DFT results

N at the [1-210](10-12) STGB in hcp Ru (tilt axis [1-210], boundary plane (10-12)), solute coverage of one atom per 0.69 nm²
functional: r2SCAN
remark: not checked against measurements
interstitial free-surface segregation energy relative to bulk Ru, solute left where the cleavage places it (negative when bound): -2.36 eV

C at the coincidence interface of Ru(0001) with TiN(001), one solute atom per 1.01 nm², matched at 16:11 surface cells, rotated by 4.3°, TiN strained by 3.1% and -0.2%
functional: r2SCAN
remark: not checked against measurements; an idealized interface, with no sites tried inside the TiN
E_FS^seg, bulk Ru interstitial site to Ru fracture surface (negative if bound): -1.77 eV